| formula | symmetry | theory | result |
|---|---|---|---|
| Li$_5$MgGe$_2$ | Pmmn | DFT-PBE | V/N 17.8 A^3/atom |
| Bi$_5$Te$_4$I | R3m | r²SCAN+D4 | density ρ 7.63 g/cm^3; ΔE vs. competing phases 14 meV per atom; DOS(E$_F$) 0.02 per eV per atom |
| KMoF$_4$ | C2/m | a study of an altermagnet's splitting in HSE06 (with r²SCAN's k-mesh correction) | mean altermagnetic spin-splitting energy calculated with the HSE06 hybrid functional 0.004 eV |
| Rb$_3$IrO$_4$ | I4/mmm | DFT-PBE | heat of formation -1.22 eV atom⁻¹ |